compound & space group & theory & electron-phonon coupling λ \\
\hline
ZrTaN & P4/nmm & linear response in r2SCAN & 0.52 \\
HfVB4 & P6/mmm & linear response in r2SCAN & 0.34 \\
ZnNiLa$_2$ & P2$_1$/m & linear response in r2SCAN & 0.63 \\
NdB & Cmcm & linear response in r2SCAN & 0.50 \\
HfSc$_2$S$_4$ & Cmmm & linear response in PBEsol & 0.52 \\
Zr$_4$C$_2$O & C2/m & linear response in r2SCAN & 0.35 \\
BaNa$_3$Ge$_3$ & P6$_3$/m & linear response in PBEsol & 0.29 \\
MnP-type NiSi & Pnma & linear response in r2SCAN & 0.23 \\
Al$_3$Au$_7$Ca$_2$ & P2/m & linear response in r2SCAN & 0.88 \\
Er$_5$BS$_4$ & I4/m & linear response in r2SCAN & 0.32 \\
ordered Zr$_{0.75}$Ti$_{0.25}$N & R$\bar{3}$m & linear response in r2SCAN & 0.83 \\
Sc$_4$N$_3$ & R$\bar{3}$m & linear response in r2SCAN & 0.18 \\
hexagonal niobium disilicide & - & linear response in r2SCAN & 0.36 \\
Mg$_5$Pr & P6/mmm & linear response in r2SCAN & 0.48 \\
GaZr$_4$P & P4/mcc & linear response in r2SCAN & 0.32 \\